DFT results

[r²SCAN] GaTi8N4 (I4/m, No. 87): electrons per atom (filled shells, Ga 4s) = 1.2, band centre from the Fermi level (filled shells, Ga 4s) = -6.78 eV, electrons per atom (filled shells, Ga 4p) = 2.6, band centre from the Fermi level (filled shells, Ga 4p) = -2.63 eV, electrons per atom (filled shells, Ti 3d) = 2.7, band centre from the Fermi level (filled shells, Ti 3d) = -2.27 eV
[r²SCAN] SrGeV2O8 (C2/c, No. 15): electrons per atom (filled shells, O 2p) = 4.9, band centre from the valence band top (filled shells, O 2p) = -2.02 eV
[r²SCAN] CaCu2AlS4 (I-42m, No. 121): electrons per atom (filled shells, Cu 3d) = 9.6, band centre from the Fermi level (filled shells, Cu 3d) = -2.38 eV, electrons per atom (filled shells, Al 3p) = 1.7, electrons per atom (filled shells, S 3p) = 5.0, band centre from the Fermi level (filled shells, S 3p) = -3.51 eV
[r2SCAN+rVV10] BaZnBi2 (P4/nmm): electrons per atom (filled shells, Ba 5p) = 6.0, band centre from the Fermi level (filled shells, Ba 5p) = -13.82 eV, electrons per atom (filled shells, Zn 3d) = 10, band centre from the Fermi level (filled shells, Zn 3d) = -7.63 eV, electrons per atom (filled shells, Bi 6s) = 1.9, band centre from the Fermi level (filled shells, Bi 6s) = -10.69 eV
[r2SCAN+rVV10] BaCa2SbAs (P4mm, No. 99): electrons per atom (filled shells, As 4s) = 1.8, band centre from the valence band top (filled shells, As 4s) = -8.97 eV, electrons per atom (filled shells, As 4p) = 5.0, band centre from the valence band top (filled shells, As 4p) = -0.84 eV
[r²SCAN] NdCuGa3 (I4mm): electrons per atom (filled shells, Nd 5d) = 2.3, band centre from the Fermi level (filled shells, Nd 5d) = -2.39 eV, electrons per atom (filled shells, Cu 3d) = 9.7, band centre from the Fermi level (filled shells, Cu 3d) = -3.66 eV, electrons per atom (filled shells, Ga 4s) = 1.1, band centre from the Fermi level (filled shells, Ga 4s) = -6.61 eV
[r2SCAN+rVV10] ordered AgTe0.5S0.5 (P1, No. 1): electrons per atom (filled shells, Ag 4d) = 9.8, band centre from the valence band top (filled shells, Ag 4d) = -4.19 eV, electrons per atom (filled shells, Te 5s) = 1.9, band centre from the valence band top (filled shells, Te 5s) = -11.47 eV, electrons per atom (filled shells, Te 5p) = 4.2, band centre from the valence band top (filled shells, Te 5p) = -3.26 eV
[r²SCAN] Hf3NbC2N2 (R-3m, No. 166): electrons per atom (filled shells, N 2p) = 4.2, band centre from the Fermi level (filled shells, N 2p) = -5.63 eV
[r2SCAN+rVV10] Cu2ScTe3 (C2/m, No. 12): electrons per atom (filled shells, Te 5p) = 4.6, band centre from the Fermi level (filled shells, Te 5p) = -2.67 eV
[r²SCAN] LaMgAg2Au4 (R-3m, No. 166): electrons per atom (filled shells, La 5d) = 2.2, band centre from the Fermi level (filled shells, La 5d) = -2.64 eV, electrons per atom (filled shells, La 4f) = 0.2, band centre from the Fermi level (filled shells, La 4f) = -2.46 eV, electrons per atom (filled shells, Ag 4d) = 9.9, band centre from the Fermi level (filled shells, Ag 4d) = -4.68 eV
[r²SCAN] Ge11Si18P3 (P1, No. 1): electrons per atom (filled shells, Ge 4s) = 1.3, band centre from the Fermi level (filled shells, Ge 4s) = -10.26 eV, electrons per atom (filled shells, Ge 4p) = 2.7, band centre from the Fermi level (filled shells, Ge 4p) = -4.74 eV, electrons per atom (filled shells, Si 3p) = 2.7, band centre from the Fermi level (filled shells, Si 3p) = -4.93 eV
[r²SCAN] La2Ni3AgGa4 (P-4m2, No. 115): electrons per atom (filled shells, Ag 4d) = 9.7, band centre from the Fermi level (filled shells, Ag 4d) = -5.45 eV, electrons per atom (filled shells, Ga 4s) = 1.2, band centre from the Fermi level (filled shells, Ga 4s) = -6.44 eV, electrons per atom (filled shells, Ga 4p) = 2.3, band centre from the Fermi level (filled shells, Ga 4p) = -2.59 eV
[r²SCAN] Sr3Ga4Al2 (P-6m2, No. 187): electrons per atom (filled shells, Ga 4s) = 1.1, band centre from the Fermi level (filled shells, Ga 4s) = -6.40 eV, electrons per atom (filled shells, Ga 4p) = 2.6, band centre from the Fermi level (filled shells, Ga 4p) = -2.01 eV, electrons per atom (filled shells, Al 3p) = 2.5, band centre from the Fermi level (filled shells, Al 3p) = -1.92 eV
[r²SCAN] YRhO3 (Pnma, No. 62): electrons per atom (filled shells, Y 4d) = 1.2, band centre from the valence band top (filled shells, Y 4d) = -4.51 eV, electrons per atom (filled shells, Rh 4d) = 7.3, band centre from the valence band top (filled shells, Rh 4d) = -2.71 eV, electrons per atom (filled shells, O 2p) = 4.9, band centre from the valence band top (filled shells, O 2p) = -4.11 eV
[r²SCAN] Sc2RhPdAl4 (Amm2): electrons per atom (filled shells, Sc 3d) = 1.8, band centre from the Fermi level (filled shells, Sc 3d) = -1.94 eV, electrons per atom (filled shells, Rh 4d) = 8.5, band centre from the Fermi level (filled shells, Rh 4d) = -2.90 eV, electrons per atom (filled shells, Pd 4d) = 9.3, band centre from the Fermi level (filled shells, Pd 4d) = -4.16 eV
[r²SCAN] Nb5Ni4As4 (I4/m): electrons per atom (filled shells, As 4p) = 3.6, band centre from the Fermi level (filled shells, As 4p) = -5.32 eV